At the DFT-PBE level, tetragonal Ti3V2Ir2Ge (P-4m2) shows a magnetization M of 0.49 Bohr magnetons per atom.
According to DFT (r2SCAN), IrBrF5 (P-1) has a magnetization M of 0.00 Bohr magnetons per atom.
At the r²SCANh level, monoclinic LiBaIn3N4 (Cm) shows a magnetization M of 0.00 Bohr magnetons per atom.
According to r²SCAN+rVV10, cubic EuIn2O4 (Fd-3m) has a magnetization M of 0.00 Bohr magnetons per atom.
According to r²SCAN+U+rVV10, CsCoBr3 (P63/mmc) has a magnetization M of 0.00 Bohr magnetons per atom.
According to DFT-PBE, NdSc3(BO3)4 (R32) (remark: 4f moments left out) has a magnetization M of 0.00 Bohr magnetons per atom.
At the r²SCANh level, Cu2MgZrO4 (P-3m1) shows a magnetization M of 0.00 Bohr magnetons per atom.
At the r²SCAN+U level, brannerite-type MnV2O6 (C2/m) (remark: the magnetic order is undecided) shows a magnetization M of 0.56 Bohr magnetons per atom.
At the DFT (LDA) level, orthorhombic Na3In2Sn2Bi (Cmcm) shows a magnetization M of 0.00 Bohr magnetons per atom.
At the DFT (r2SCAN) level, tetragonal NaTa3O8 (I-4) shows a magnetization M of 0.00 Bohr magnetons per atom.
According to DFT (r2SCAN), trigonal Rh2PdH5 (P3m1) has a magnetization M of 0.00 Bohr magnetons per atom.
At the DFT (r2SCAN) level, HfVN (P4/nmm) shows a magnetization M of 0.00 Bohr magnetons per atom.
At the DFT (r2SCAN) level, cubic Mn3AgC (Pm-3m) shows a magnetization M of 0.00 Bohr magnetons per atom.
According to DFT (r2SCAN), rhombohedral La6Mn4P4O7 (R-3m) has a magnetization M of 0.00 Bohr magnetons per atom.
At the DFT-PBE level, monoclinic VCoNi3 (Cm) shows a magnetization M of 0.40 Bohr magnetons per atom.
At the DFT (r2SCAN) level, rhombohedral MnW2O7 (R-3) shows a magnetization M of 0.00 Bohr magnetons per atom.
According to r²SCAN+rVV10, monoclinic Ca2HfO4 (P21/c) has a magnetization M of 0.00 Bohr magnetons per atom.
According to hybrid DFT (HSE06), monoclinic NaAgP2S6 (C2) has a magnetization M of 0.00 Bohr magnetons per atom.
At the r²SCAN+rVV10 level, Mn2CoH5Se (I4mm) shows a magnetization M of 0.00 Bohr magnetons per atom.
At the DFT-PBE level, TiNb2Ni4Pt3 (Cm) shows a magnetization M of 0.00 Bohr magnetons per atom.
At the DFT (r2SCAN) level, tetragonal Ca2LaP2 (I4mm) shows a magnetization M of 0.19 Bohr magnetons per atom.
According to r²SCAN+U, triclinic Cu3Ni2Au2O8 (P-1) has a magnetization M of 0.07 Bohr magnetons per atom.
At the r²SCAN+D4 level, CdZn(OH)4 (P21) shows a magnetization M of 0.00 Bohr magnetons per atom.
At the DFT (r2SCAN) level, ZrNS (P-3m1) shows a magnetization M of 0.00 Bohr magnetons per atom.
At the hybrid DFT (HSE06) level, monoclinic lead bismuth oxyiodide (PbBiO2I) (C2/m) shows a magnetization M of 0.00 Bohr magnetons per atom.
At the DFT (r2SCAN) level, trigonal BaMnO2 (P3121) shows a magnetization M of 0.00 Bohr magnetons per atom.
At the DFT (r2SCAN) level, tetragonal lithium molybdate (Li2MoO4) (I-42m) shows a magnetization M of 0.00 Bohr magnetons per atom.
According to HSEsol, tetragonal Cs2PdBr2Cl3 (P4/mmm) has a magnetization M of 0.00 Bohr magnetons per atom.
At the DFT-PBE level, orthorhombic Gd3ScS6 (Pmn21) shows a magnetization M of 0.70 Bohr magnetons per atom.
According to r²SCAN+D4, monoclinic Ti4Nb2C3Cl6 (C2/m) has a magnetization M of 0.00 Bohr magnetons per atom.
At the r²SCAN+rVV10 level, cubic HfRhBi (F-43m) shows a magnetization M of 0.00 Bohr magnetons per atom.
According to r²SCAN+D4, monoclinic SbBO2F2 (Cc) has a magnetization M of 0.00 Bohr magnetons per atom.